With DFT (r2SCAN), we obtain for a sheet of SnSb2Te4 an E_vac − E_VBM of 5.03 eV.